First-principles data

formula & system & functional & remark & quadrupole coupling C_Q of ⁶⁷Zn [MHz] \\
\hline
low-density amorphous InGaZnO4 (5.53 g/cm³) & Zn atom (bonded to 4 O at 1.92 to 2.03 Å) (the higher in coupling of 2 such), pristine, quenched model 2 & LAK on r2SCAN geometries & such values missed their lab check; a learned potential made the glass; the sign means little, as η is near 1 & 22.8 \\